Simulation summary

DFT-r2SCAN gives tetragonal BaCGa2Ru2 in #123 a bulk modulus B0 of 108 GPa.
r2SCAN shifted to the HSE06 gap gives orthorhombic Ca2CeO4 in #55 a long-wavelength refractive index of 1.96, an optical dielectric constant of 3.83, a n(589 nm) of 2.00, a static electronic birefringence of 0.044, a birefringence at a wavelength of 589 nm of 0.052 and an Abbe number of 29.
DFT-r2SCAN predicts that ScNbPd2Sn2 in Pmn21 has a Nb quadrupolar coupling magnitude of 17.6 MHz and a highest nuclear quadrupole resonance frequency of niobium of 2.85 MHz.
DFT-r2SCAN gives tetragonal CuGa2Ti2 in #127 a cell volume per atom of 15.3 A^3/atom.
DFT-r2SCAN predicts that monoclinic P5Y6 in #12 has an Y 4d contribution to N(EF) in states per eV per Y atom of 0.37 and a P 3p contribution to N(EF) in states per eV per P atom of 0.042.
DFT-r2SCAN predicts that SrScSn in P4/nmm has a per-atom electron population of the occupied Sc(3d) states of 1.8, a centre of gravity of the occupied Sc 3d states with respect to the Fermi energy of -1.30 eV, a per-atom electron population of the occupied Sn(5s) states of 1.6, a centre of gravity of the occupied Sn 5s states with respect to the Fermi energy of -7.30 eV, a per-atom electron population of the occupied Sn(5p) states of 4.0 and a centre of gravity of the occupied Sn 5p states with respect to the Fermi energy of -1.84 eV.
DFT-r2SCAN predicts that SrTcO3 in Imma has a per-atom electron population of the occupied Tc(4d) states of 4.8, a barycentre of the filled part of the Tc 4d band referenced to the valence band edge Ev of -3.90 eV, a per-atom electron population of the occupied O(2p) states of 5.1 and a barycentre of the filled part of the O 2p band referenced to the valence band edge Ev of -4.24 eV.
DFT-r2SCAN gives rhombohedral Ac2IrLiO6 in #148 a cell volume per atom of 12.7 A^3/atom.
DFT-r2SCAN predicts that monoclinic Ba3In2Si4 in #12 has an imaginary dielectric function ε2 (interband only) at 3 eV of 19 and an imaginary dielectric function ε2 (interband only) at 5 eV of 6.5.
r2SCAN+U predicts that orthorhombic LaMn2CmO6 in #26 has a fully spin-polarised energy range at the top of the valence band of 1.08 eV and an opposite-spin conduction band edge above the CBM of 2.15 eV.
r2SCAN+rVV10 gives monoclinic Al2Na7Sb5 in #11 an n-type DOS effective mass of 0.85 m_0, an effective density of states in the conduction band at room temperature of 2e+19 cm⁻³, an energy separation to the next conduction band of 0.54 eV, a mh of 0.81 m_0, an effective hole mass for density of states calculations of 1.4 m_0 and an effective density of states in the valence band at room temperature of 4e+19 cm⁻³.
DFT-r2SCAN predicts that ScHfNi2Al4 in Amm2 has a mean Bader basin volume V_Bader of Sc of 11.3 Å3, a mean Bader basin volume V_Bader of Hf of 15.6 Å3, a mean Bader basin volume V_Bader of Ni of 25.6 Å3 and a mean Bader basin volume V_Bader of Al of 11.4 Å3.
r2SCAN+rVV10 gives rhombohedral As2ClCu in #160 an E_above_hull of 92 meV per atom, a cohesive energy of 3.17 eV per atom and a mass per unit volume of 5.06 g cm⁻³.
DFT-r2SCAN gives tetragonal CoMoNi2 in #119 an elastic stiffness constant C11 of 319 GPa, an elastic stiffness constant C12 of 180 GPa, an elastic stiffness constant C13 of 195 GPa, an elastic stiffness constant C33 of 338 GPa, an elastic stiffness constant C44 of 156 GPa and an elastic stiffness constant C66 of 113 GPa.
DFT-r2SCAN gives Cs3Ca(AsO4)2 in C2/m a ΔHf of -1.92 eV per atom.
DFT-r2SCAN predicts that Pt4Sb3As in P-6m2 has a per-atom electron population of the occupied Pt(5d) states of 9.0, a centre of gravity of the occupied Pt 5d states with respect to the Fermi energy of -3.93 eV, a per-atom electron population of the occupied Sb(5s) states of 1.7, a centre of gravity of the occupied Sb 5s states with respect to the Fermi energy of -9.95 eV, a per-atom electron population of the occupied Sb(5p) states of 3.2 and a centre of gravity of the occupied Sb 5p states with respect to the Fermi energy of -4.40 eV.